We ran DFT (r2SCAN) on K on Sn's site next to Y on Sn's site in α-SnO (P4/nmm) (charge 0) (remark: such values missed their lab check, which had only other elements) and found that its initial-state Sn 3d core-level shift (CLS) in binding energy vs. pristine bulk, mean over 2 atoms 4.8 Å from the defect centre is 0.07 eV, its Sn 3d initial-state CLS (binding-energy scale, perfect-crystal reference) of one atom at a distance of 4.9 Å from the defect centre is -0.26 eV and its Sn 3d initial-state CLS (binding-energy scale, perfect-crystal reference) of one atom at a distance of 5.5 Å from the defect centre is 0.07 eV.